{"formula": "double perovskite calcium orthotellurate", "case": "(001) surface plane, O termination above O and CaTe, from the bulk band edges", "xc": "r2SCAN", "conduction band minimum below the vacuum level [eV]": 1.90}
{"formula": "VGa3O7", "sg": "R3m", "case": "(11-20) surface plane, GaO termination above O, from the bulk band edges", "xc": "HSE06", "conduction band minimum below the vacuum level [eV]": 4.11}
{"formula": "Sr2MgB2O6", "sg": "C2/m", "case": "(11-2) surface plane, 2 O termination above Sr, from the bulk band edges", "xc": "r2SCAN", "conduction band minimum below the vacuum level [eV]": 0.04}
{"formula": "C10H4O4Pb", "sg": "P-1", "case": "(101) surface plane, PbO termination above PbH8C19O5, from the bulk band edges", "xc": "HSE06", "conduction band minimum below the vacuum level [eV]": 2.88}
{"formula": "MgCs2Cl4", "sg": "Pnma", "case": "(100) surface plane, Cs termination above 2 Cl, Cl, Mg and Cs, from the bulk band edges", "xc": "r2SCAN+rVV10", "conduction band minimum below the vacuum level [eV]": 1.48}
{"formula": "Pd2BaO3", "sg": "I41/amd", "case": "(101) surface plane, half a layer of Pd termination above BaO, from the bulk band edges", "xc": "HSE06", "conduction band minimum below the vacuum level [eV]": 0.85}
{"formula": "FeBaKO3", "sg": "Cmce", "case": "(021) surface plane, BaFeO2 termination above K, from the bulk band edges", "xc": "r2SCAN+U", "conduction band minimum below the vacuum level [eV]": 0.31}
{"formula": "double perovskite OsYSr2O6", "case": "(010) surface plane, O termination above O and Sr, from the bulk band edges", "xc": "HSE06", "conduction band minimum below the vacuum level [eV]": 3.39}
{"formula": "2H-cuprous ferrite", "case": "(10-10) surface plane, CuO2 termination above 2 Fe, from the bulk band edges", "xc": "r2SCAN+U", "conduction band minimum below the vacuum level [eV]": 4.28}
{"formula": "KCdZn2B2O6F", "sg": "P-31c", "case": "(0001) surface plane, Zn termination above BO3, from the bulk band edges", "xc": "r2SCAN", "conduction band minimum below the vacuum level [eV]": 2.83}
{"formula": "SCBO (SrCu2(BO3)2)", "sg": "I-42m", "case": "(103) surface plane, O termination above Cu, from the bulk band edges", "xc": "HSE06", "conduction band minimum below the vacuum level [eV]": 1.91}
{"formula": "BaLaCuO3", "sg": "Cmcm", "case": "(130) surface, ending in O over CuO2, from the bulk band edges", "xc": "r2SCAN", "conduction band minimum below the vacuum level [eV]": 1.16}
{"formula": "Al2CuAgSe4", "sg": "I-42m", "case": "(102) surface plane, Se termination above AgCuAl2Se2, from the bulk band edges", "xc": "r2SCAN", "conduction band minimum below the vacuum level [eV]": 4.23}
{"formula": "Mn5Ba6O16", "sg": "Cmce", "case": "(010) surface plane, BaO (out of BaMnO) termination above MnO, 2 O, BaO, Mn (out of BaMnO) and BaO, from the bulk band edges", "xc": "HSE06", "conduction band minimum below the vacuum level [eV]": 0.99}
{"formula": "lead zirconate (PbZrO3)", "sg": "R-3", "case": "(0001) surface plane, Pb termination above 3 O, from the bulk band edges", "xc": "r2SCAN+rVV10", "conduction band minimum below the vacuum level [eV]": 1.60}
{"formula": "ordered CdSn0.5Ge0.5P2", "sg": "I-4", "case": "(101) surface plane, half a layer of P termination above Cd, P and Sn, from the bulk band edges", "xc": "r2SCAN", "conduction band minimum below the vacuum level [eV]": 3.84}
{"formula": "C6H4Cl3CsN2O3", "sg": "P21/m", "case": "(010) surface plane, O termination above H, from the bulk band edges", "xc": "r2SCAN+rVV10", "conduction band minimum below the vacuum level [eV]": 2.22}
{"formula": "GaSr2BaO4F", "sg": "I4/mcm", "case": "(101) surface plane, half a layer of O2F termination above Sr, from the bulk band edges", "xc": "r2SCAN", "conduction band minimum below the vacuum level [eV]": 0.75}
{"formula": "Ruddlesden–Popper In2La2BaO7", "case": "(001) surface plane, Ba2O2 termination above O, from the bulk band edges", "xc": "HSE06", "conduction band minimum below the vacuum level [eV]": 0.32}
{"formula": "ordered MgTe0.75Se0.25", "sg": "P-4m2", "case": "(114) surface plane, Mg4Te3Se termination above Mg4Te3Se, from the bulk band edges", "xc": "HSE06", "conduction band minimum below the vacuum level [eV]": 3.30}
{"formula": "CsC2O2", "sg": "C2/m", "case": "(100) surface plane, Cs termination above 2 O, from the bulk band edges", "xc": "HSE06", "conduction band minimum below the vacuum level [eV]": 0.38}
{"formula": "ZnCd5O6", "sg": "C2/m", "case": "(11-1) surface plane, O termination above 2 Cd, from the bulk band edges", "xc": "HSE06", "conduction band minimum below the vacuum level [eV]": 4.85}
{"formula": "ferrobustamite (FeCa5Si6O18)", "case": "(001) surface plane, Si termination above 2 O, from the bulk band edges", "xc": "r2SCAN+U", "conduction band minimum below the vacuum level [eV]": 2.14}
{"formula": "ordered BeGeAs1.5P0.5", "sg": "C2", "case": "(11-1) surface plane, As termination above BeGe, from the bulk band edges", "xc": "HSE06", "conduction band minimum below the vacuum level [eV]": 4.04}
{"formula": "WSiO5", "sg": "C2/c", "case": "(110) surface plane, Si termination above 2 O, from the bulk band edges", "xc": "r2SCAN", "conduction band minimum below the vacuum level [eV]": 5.54}
{"formula": "strontium metasilicate (SrSiO3)", "sg": "Pm-3m", "case": "(210) surface plane, half a layer of SrO termination above SiO2, from the bulk band edges", "xc": "HSE06", "conduction band minimum below the vacuum level [eV]": 1.09}
{"formula": "ordered CuIn0.5Ga0.5Se2", "sg": "I-42m", "case": "(102) surface plane, Se termination above Cu2InGaSe2, from the bulk band edges", "xc": "r2SCAN", "conduction band minimum below the vacuum level [eV]": 4.89}
{"formula": "MnRb3H5", "sg": "I4/mcm", "case": "(101) surface plane, half a layer of H termination above H and Rb, from the bulk band edges", "xc": "HSE06", "conduction band minimum below the vacuum level [eV]": 1.02}
{"formula": "hexagonal Y2O2S", "sg": "P-3m1", "case": "(10-10) surface, ending in half a plane of S over YO, from the bulk band edges", "xc": "r2SCAN", "conduction band minimum below the vacuum level [eV]": 2.83}
{"formula": "SnAg2BaS4", "sg": "I222", "case": "(001) surface plane, Ag termination above 2 S, from the bulk band edges", "xc": "r2SCAN", "conduction band minimum below the vacuum level [eV]": 4.00}
{"formula": "SnGeS3", "sg": "P21/c", "case": "(110) surface plane, Sn termination above S, from the bulk band edges", "xc": "r2SCAN+rVV10", "conduction band minimum below the vacuum level [eV]": 3.41}
{"formula": "ordered CdTe0.25Se0.75", "sg": "Pmm2", "case": "(001) surface plane, half a layer of Cd termination above 2 Se, from the bulk band edges", "xc": "HSE06", "conduction band minimum below the vacuum level [eV]": 4.39}